DFT results

WC predicts that Hf4N3 (R-3m) has a theoretical bandgap energy of 0.0 eV.